Compound & Symmetry & System & Theory & Remark & γ$_{surf}$ [J/m2] & experimental value \\
\hline
orthorhombic intermetallic Pd$_6$Zn$_7$ & Immm & (110) slab & DFT (r2SCAN) & - & 1.30 & - \\
LiNb3O8 & P21/c & (001) surface & DFT (r2SCAN) & - & 0.74 & - \\
tetragonal AgCu$_2$VSe$_4$ (silver copper vanadium selenide) & P-42m & (100) slab & DFT (r2SCAN) & - & 0.45 & - \\
monoclinic intermetallic K$_2$InGaSn$_4$ & P2$_1$ & (100) slab & r2SCAN+rVV10 & - & 0.55 & - \\
Be2SiTe4 & I-4 & (121) surface & r2SCAN+rVV10 & - & 0.64 & - \\
tetragonal As4 Ga1 Ge1 In1 Zn1 & I-4 & (102) slab & DFT (r2SCAN) & - & 0.67 & - \\
hexagonal As1 Co3 Ge2 Mn3 & P-62m & (10-11) slab & DFT (r2SCAN) & - & 1.35 & - \\
orthorhombic Sr$_3$La$_4$C$_{14}$ (strontium lanthanum carbide) & Immm & (510) slab & DFT (r2SCAN) & - & 0.66 & - \\
cubic Cs2 Na1 O6 P3 S3 & P2$_1$3 & (221) slab & DFT (r2SCAN) & perhaps lowered by a distortion & 0.22 & - \\
orthorhombic Ca1 Dy2 N6 Ta2 W1 & Cmcm & (001) slab & DFT (r2SCAN) & - & 2.14 & - \\
monoclinic Ge5 N4 Sr7 & P2$_1$/m & (103) slab & r2SCAN+rVV10 & - & 0.97 & - \\
cubic Rb$_2$LiGaF$_6$ (rubidium lithium gallium fluoride) & Fm-3m & (110) slab & DFT (r2SCAN) & - & 0.45 & - \\
tetragonal As1 P1 Sr1 Th1 & I4$_1$md & (101) slab & r2SCAN+rVV10 & - & 0.94 & - \\
orthorhombic N1 O7 Sc8 & Pmmm & (103) slab & DFT (r2SCAN) & - & 1.31 & - \\
monoclinic MnO6Sr2W & P21/c & (010) surface & DFT (r2SCAN) & - & 0.99 & - \\
phenakite-type Be$_2$GeO$_4$ & - & (3-1-21) slab & DFT (r2SCAN) & - & 1.54 & - \\
Rh3ZnGa2 & P4/mmm & (110) surface & DFT (r2SCAN) & - & 1.76 & - \\
hexagonal As2 Sc3 Te1 & P6$_3$/mmc & (10-10) slab & DFT (r2SCAN) & - & 0.91 & - \\
cubic CdZn$_3$Te$_4$ (cadmium zinc telluride) & P-43m & (110) slab & DFT (r2SCAN) & - & 0.29 & - \\
tetragonal intermetallic Ta$_5$VRe$_4$ & P4/mmm & (001) slab & DFT (PBEsol) & - & 3.55 & - \\
orthorhombic Ba$_2$ThTe$_4$ (barium thorium telluride) & Pbam & (201) slab & r2SCAN+rVV10 & - & 0.45 & - \\
orthorhombic-I zirconium dioxide & Pbca & (101) slab & DFT (r2SCAN) & - & 1.54 & ZrO2 (phase not stated): mean surface energy 0.6 J/m² \\
AgZn3 & Pmmn & (100) surface & DFT (r2SCAN) & - & 0.94 & - \\
BeAlB4 & P6/mmm & (0001) surface & DFT (r2SCAN) & - & 0.87 & - \\
tetragonal indium bismuthide & P4/mmm & (101) slab & DFT (PBEsol) & - & 0.35 & - \\
K2NaTeSe2Cl & Amm2 & (031) surface & r2SCAN+rVV10 & - & 0.41 & - \\
tetragonal Cd$_3$ZnSn$_4$As$_8$ (cadmium zinc tin arsenide) & P-4 & (001) slab & r2SCAN+rVV10 & - & 0.81 & - \\
orthorhombic TaV$_2$P (tantalum vanadium phosphide) & Cmcm & (021) slab & DFT (r2SCAN) & - & 2.88 & - \\
θ-tantalum mononitride & - & (11-20) slab & DFT (r2SCAN) & - & 3.48 & - \\
rhombohedral RhIrS$_3$ (rhodium iridium sulfide) & R-3 & (11-26) slab & r2SCAN+rVV10 & - & 1.50 & - \\
cubic Au1 Cl6 Ge2 Li1 & Pa-3 & (100) slab & DFT (r2SCAN) & - & 0.09 & - \\
monoclinic Ni$_3$Ge$_4$ (nickel germanide) & C2/m & (310) slab, ISPIN = 1 & DFT (r2SCAN) & - & 1.16 & - \\